DFT results

ωB97M(2)//PBE0-D3(BJ) gives the gas-phase reaction Al(CH2CHCH2)(CH3)2 → AlH(CH3)2 + CH2CCH2 (remark: the same calculation in ωB97M-V missed its lab check) a molar reaction enthalpy at 298 K of 172.7 kJ/mol.

a collision-limit estimate on PBE0-D3(BJ) gives the gas-phase reaction AlI → Al + I (remark: not checked against measurements) a log10 of an upper bound on the high-pressure rate constant in s⁻¹ at 200 °C of -24.0, a log10 of an upper bound on the high-pressure rate constant in s⁻¹ at 300 °C of -17.2 and a log10 of an upper bound on the high-pressure rate constant in s⁻¹ at 400 °C of -12.5.

r2SCAN-D4//ωB97X-D3(BJ) gives the gas-phase reaction MoO2Br2 + Si(OH)2(OSiH3)2 → MoO2(OSi(OH)(OSiH3)2)Br + HBr (second reactant: a molecular model of a geminal silanol; surface modeled: silica) (remark: not checked against measurements; another of the model's groups binds in the highest saddle, which may lie too low) an enthalpy of activation at 298 K (singlet pathway, from separated reactants) of 23.6 kJ/mol.

ωB97M-V//ωB97X-D3(BJ) predicts that gaseous CH3CH2SSCH2CH2 (remark: not checked against measurements) has an adiabatic ionization energy (rearranged cation) of 6.20 eV.

ωB97X-D3(BJ) gives the gas-phase reaction Al(CH3)3 + SiH(OSiH3)3 → AlH(CH3)2 + Si(CH3)(OSiH3)3 (second reactant: a molecular model of a hydride; surface modeled: silica) an activation entropy at 298 K and 1 bar relative to the separated reactants on the singlet surface of -212.3 J/(mol K) and a ΔZPE‡ (singlet, relative to separated reactants) of 11.5 kJ/mol.

r2SCAN on r2SCAN+rVV10 geometries gives a C atom (bonded to 3 H and C) of intact adsorbed acetic acid on bare m-HfO2(-111) surface (adsorbate coverage of 0.76 per nm²) (remark: at best metastable, as a reacted form is lower) a Bader charge on C in the ground state of 0.03 e, a net Bader charge of the core-ionized carbon atom, core-hole charge included of -1.09 e and a Bader electrons gained by the adsorbate upon core-hole creation (overestimates the charge transfer) of 0.21.

RPBE ΔSCF on r2SCAN+rVV10 geometries gives a surface Ru atom (bonded to 6 Al and 4 Ru, and to P of the adsorbate; 0.1 Å above the adsorbate-free surface's top heavy atom) beside intact adsorbed PH3 on pristine RuAl (110) facet (adsorbate coverage of 1.00 per nm²) (remark: its lab check passed, but had no case like this; its calibration, in a metal, may not carry over; at best metastable, as a reacted form is lower) a Ru 3d5/2 binding energy (referenced to the Fermi level, calibrated to one measured line) of 278.97 eV.

r²SCAN gives a Ga atom (neighbours O at 1.79, 1.83, 1.88 and 1.89 Å; nearest metal Ga at 3.08 Å; 4.19 Å from the defect) at interstitial H (charge 0; as H on metal; nearest metals Zn at 1.7 Å, Zn at 2.7 Å, Zn at 2.8 Å, Ga at 2.9 Å and Zn at 3.0 Å) in amorphous InGaZnO4 (remark: a learned potential made the glass; this method's Ga and In couplings were 30 to 70% too small in two measured radicals; the isotropic part lacks core polarization; this form is never the stable one in HSE06) a Ga-69 isotropic HFCC of 15.6 MHz, a principal hyperfine parameter Aii(⁶⁹Ga), smallest by absolute value of 11.6 MHz, a principal ⁶⁹Ga hyperfine coupling constant of intermediate magnitude of 12.0 MHz and a principal value of A(⁶⁹Ga) with the largest magnitude of 23.3 MHz.

PBEsol predicts that CaNi2Si2 (I4/mmm) (remark: not checked against measurements) has a Fermi surface area (both spin channels included) of 32.7 Å⁻², a Fermi velocity averaged over the Fermi surface of 5.61 ×10⁵ m/s and a density of states at the Fermi level of 0.564 states/(eV atom).

HSE06 + Boltzmann transport with a constant mean free path predicts that sodium thallide (NaTl) (P6_3/mmc) (after r2SCAN structural relaxation) (remark: the same calculation in r2SCAN missed its lab check; so anisotropic that a polycrystal's value can lie far from the mean) has an apparent carrier conc. n_Hall at 295 K (from magnitude of avg. RH) of 0.0925 ×10²² cm⁻³ and a 295 K Hall mobility per nm of MFP of 12.5 cm2/V·s.

r2SCAN + SOC gives CaPtSn (Pnma) (r2SCAN structure, axes b < a < c) a Fermi velocity averaged over the Fermi surface of 5.72 ×10⁵ m/s.

ωB97M-V/SMD//B3LYP-D4 gives the second transition state in the aqueous cleavage of the Si-N bond of Si(NHSiH3)2F-NHSiH3 (a cluster model of silicon nitride) by H2PO4⁻ (3 further explicit waters, etchant at 1 mol/L, associative path; at this point: H transfer) a Wiberg bond index of the Si–N bond to the leaving group of 0.61, a partial charge on the central Si from IAO population analysis of 1.78 e and an IAO atomic charge on the departing N atom of -1.10 e.

transition-state theory on optB88-vdW//r2SCAN+rVV10 gives the reaction O-H* + SnCl4 → O-SnCl3* + HCl on methylated amorphous SiO2 (a model of SiOCH), with 2.8 Si-CH3 and 1.4 OH per nm² (1.45 nm² cell, gas at 10 Pa) (remark: r2SCAN+rVV10 missed its lab check on sticking probabilities; one patch of a glass that a learned potential made; the slab may have a lower form) a log10(net TOF / s⁻¹) at 150 °C, without competing reactions of -1.1, a log10(net TOF / s⁻¹) at 250 °C, without competing reactions of -1.0, a log10(net TOF / s⁻¹) at 350 °C, without competing reactions of -0.9 and a log10(net TOF / s⁻¹) at 450 °C, without competing reactions of -0.8.

r²SCAN gives carbon on the oxygen site neighboring hydrogen in an interstitial position in monoclinic zirconium(IV) oxide (charge -1, at a 4-fold site of O, C1 symmetry, local vibrational mode: the 2nd highest of 2, a bend or wag of H across its bond to C) (remark: the structure may be metastable in r2SCAN) a harmonic frequency ω of 1007 cm⁻¹.

RPBE predicts that cobalt at the Σ17 (410)[001] symmetric tilt boundary in face-centered cubic copper (solute coverage of one atom per 0.79 nm²) (remark: the same calculation in r2SCAN missed its lab check) has a solute binding energy at the most stable site relative to a substitutional site in bulk Cu, negative if bound of 0.07 eV.

r2SCAN+rVV10//rev-vdW-DF2 predicts that the reaction AlH2(Cp)* → AlH(Cp)* + H* on Al/Ni-terminated NiAl(110) (remark: this method puts whole depositions too far uphill) has a surface reaction energy ΔE, each adsorbate in its own cell of -0.13 eV.

r²SCAN predicts that a Zn atom (bonded to 4 O; to 5 O without the defect; 3.99 Å from the defect) at an O vacancy (charge +2; the missing O was bonded to 1 In and 2 Ga; nearest metals Ga at 2.1 Å, In at 2.4 Å, Ga at 2.5 Å, Ga at 3.2 Å and Ga at 3.4 Å) in a-InGaZnO (In:Ga:Zn = 1:2:1) (remark: such values missed their lab check; a learned potential made the glass; the sign means little, as η is near 1) has a ⁶⁷Zn quadrupolar coupling constant C_Q of -18.4 MHz and a quadrupole asymmetry parameter η of 0.90.

r2SCAN+rVV10 predicts that polar orthorhombic (Pca21) Hf0.75Zr0.25O2 with Sr on 6.25% of the cation sites and compensating vacancies on 3.12% of the O sites (stress-free, one quasi-random Hf23Zr7Sr2O62 cell) has a mean BEC of Sr of 2.64 e, a mean BEC of Hf of 5.16 e, a mean BEC of Zr of 5.23 e and a mean BEC of O of -2.59 e.

r2SCAN-D4//ωB97X-D3(BJ) predicts that the gas-phase dissociation ZnCl2(SMe2) → ZnCl(SMe2) + Cl (remark: not checked against measurements) has a bond dissociation energy (BDE) at 0 K of 4.56 eV.

LAK on r2SCAN geometries gives an O atom (bonded to 4 In; 3.95 Å from the defect) at interstitial H (charge +1; as a hydroxyl; nearest metals In at 2.6 Å, In at 2.7 Å, In at 2.8 Å, Ga at 2.9 Å and In at 3.5 Å) in amorphous In-Ga oxide (In:Ga = 3:1) (remark: such values missed their lab check; a learned potential made the glass) a C_Q(¹⁷O) of -2.76 MHz.

rev-vdW-DF2 predicts that the reaction CH3C(CH2)CH2* + O* → CH3C(CH)CH2* + OH* on W(110) (remark: not checked against measurements) has a surface reaction energy ΔE, each adsorbate in its own cell of 0.80 eV.

CCSD(T)//ωB97X-D3(BJ) gives the gas-phase DEA reaction (SiF3)2O + e⁻ → SiF3OSiF2 + F⁻ (parent molecule: hexafluorodisiloxane) (remark: not checked against measurements) a thermochemical threshold at 0 K of 3.75 eV.

rev-vdW-DF2//r2SCAN+rVV10 predicts that the reaction O-H* + Hf(NMe2)4 → O-Hf(NMe2)3* + HNMe2 (Hf(NMe2)4 = tetrakis(dimethylamido)hafnium) at a full inhibitor layer of aniline (bound by aniline + OH* → C6H6N* + H2O; 2.7 per nm²), less one molecule per cell, on a-TiO2 with a surface OH coverage of 4.1 per nm² (1.46 nm² supercell) (remark: not checked against measurements; one patch of a glass that a learned potential made; the separated products may be too high) has a reaction energy from the separated reactants to the separated products of -1.72 eV.

RPBE ΔSCF on r2SCAN+rVV10 geometries predicts that an N atom (bonded to 2 C and Ta; N-C 1.45 to 1.46 Å, N-Ta 2.04 Å; one of 2 alike) of intact adsorbed Ta(NMe2)5 on 0.25 ML O(fcc)/Ir(111)-(2×2) (adsorbate coverage of 0.98 per nm²) (remark: its lab check passed, but had no case like this; at best metastable, as a reacted form is lower; the hole is probably overscreened in this small cell) has a N 1s binding energy (referenced to the Fermi level, calibrated to one measured line) of 397.75 eV.

HISS predicts that V_N near the Al0.25Ga0.75N/GaN(0001) interface, with the Al0.25Ga0.75N pseudomorphic (interface 1: Ga-polar GaN(0001) against Al0.25Ga0.75N, site 1.6 Å into GaN with 4 Ga neighbours) (remark: one site in one model; the same calculation in HSE06 missed its lab check) has a defect effective U parameter centered on charge state +2 of -0.06 eV, a defect effective U parameter centered on charge state +1 of 2.74 eV and a defect effective U parameter centered on charge state 0 of 0.06 eV.

r²SCAN gives boron on the gallium site neighboring fluorine on the nitrogen site in hexagonal gallium mononitride (defect charge of 0) (remark: such values missed their lab check) an initial-state N 1s BE shift vs. the perfect crystal (avg. of 3 atoms, 1.9 Å from defect center) of 0.12 eV and a defect-induced change in the 1s binding energy of one nitrogen atom 3.7 Å from the center of the defect (initial-state model, relative to the perfect crystal) of -0.21 eV.

HSE06-D3(BJ)//r2SCAN+rVV10 predicts that dichlorobis(cyclopentadienyl)hafnium adsorbed on a-Al2O3 with a surface OH coverage of 7.2 per nm² (1.11 nm² supercell) (remark: not checked against measurements; one patch of a glass that a learned potential made; the slab has a lower form) has a molecular E_ads, negative for exothermic adsorption of -1.52 eV.

PBE0-D3(BJ)/SMD//B3LYP-D4 predicts that the aqueous cleavage of the Si-F bond of Si(OSiH3)(OH)2-F (a cluster model of fluorinated SiO2) by acid hydrolysis with H3O⁺ (3 added explicit waters, c(etchant) = 1 mol/L, associative path instead of the lowest path located) (remark: this method missed its lab check; probably too high, as the hydronium must stay beside the bond) has a maximum Gibbs energy rise from the reactants or any minimum to a later transition state at 25 °C of 102.4 kJ/mol.

r2SCAN+rVV10 gives Ru2/Pt(111) (most stable structure that is 3D or stands on the surface) a shortest Ru-Ru distance in the cluster of 2.12 Å, a nearest-neighbor distance to a surface Pt atom of 2.44 Å, a qB(cluster) of 0.54 e, a cluster-projected net spin moment, Hirshfeld scheme of 2.8 μ_B and a cluster–support adhesion energy, E_adh (gas-phase cluster fixed in the adsorbed geometry as reference, positive for binding) of 4.58 eV.

PW6B95-D3(BJ)//ωB97X-D3(BJ) predicts that the gas-phase protolysis MoH2Cp2 + HCl → MoHCp2Cl + H2 (remark: the same calculation in ωB97M-V missed its lab check on transition metals' reaction enthalpies) has a ΔH of reaction at 298 K of -55.4 kJ/mol.

r²SCAN predicts that a Zn atom (bonded to 5 O; 3.55 Å from the defect) at an O vacancy (charge 0; the missing O was bonded to 1 In, 2 Ga and 1 Zn; nearest metals Ga at 1.6 Å, Ga at 1.7 Å, Zn at 1.8 Å, In at 2.8 Å and Ga at 3.2 Å) in a-InGaZnO (In:Ga:Zn = 1:3:6) (remark: such values missed their lab check; a learned potential made the glass) has a ⁶⁷Zn quadrupolar coupling constant C_Q of 23.9 MHz and a quadrupole asymmetry parameter η of 0.52.

r2SCAN-D4//PBE0-D3(BJ) gives the gas-phase reaction ReCp(vtms)(CO)2 → ReCp(vtms)(CO) + CO (vtms: vinyltrimethylsilane) (remark: not checked against measurements) a bond dissociation energy at 298 K (as an enthalpy) of 241.9 kJ/mol.